DFT results

Formula & Case & Method & Remark & Result \\
\hline
the aqueous cleavage of the Si-N bond of SiF3-N(SiH3)2 (a cluster model of silicon nitride) by NH2O⁻ & 3 further explicit waters, etchant at 1 mol/L, associative path & LC-ωPBE-D3(BJ)/SMD//B3LYP-D4 & this method missed its lab check & Gibbs energy of the fourth transition state relative to the separated reactants (Si-O forms, 25 °C) -42.9 kJ/mol; Gibbs energy of the fourth intermediate relative to the separated reactants (adduct, 25 °C) -66.4 kJ/mol; Gibbs energy of the fifth transition state relative to the separated reactants (H transfer, 25 °C) -56.0 kJ/mol; Gibbs energy of the fifth intermediate relative to the separated reactants (adduct, 25 °C) -68.6 kJ/mol; Gibbs energy of the product complex relative to the separated reactants (25 °C) -91.6 kJ/mol \\
In–P bond oxidation in In(OH)₂(H₂O)-PH₂ (InP cluster model) by aqueous H₂O₂ & 3 further explicit waters, etchant at 1 mol/L, multistep oxidation & r2SCAN-D4/SMD//B3LYP-D4 & this method missed its lab check; includes the metal's uptake of water; the metal may hold too few waters & Gibbs energy of the fourth transition state relative to the separated reactants (In-O forms, 25 °C) -319.1 kJ/mol; Gibbs energy of the fourth intermediate relative to the separated reactants (with the bond whole and a new group other than water on the metal after the oxidant has split, 25 °C) -341.9 kJ/mol; Gibbs energy of the fifth transition state relative to the separated reactants (2 H transfers, 25 °C) -312.7 kJ/mol; Gibbs energy of the fifth intermediate relative to the separated reactants (with the bond whole and a new group other than water on the metal after the oxidant has split, 25 °C) -312.1 kJ/mol; Gibbs energy of the sixth transition state relative to the separated reactants (In-P breaks, 25 °C) -277.4 kJ/mol; Gibbs energy of the product complex relative to the separated reactants (25 °C) -353.1 kJ/mol \\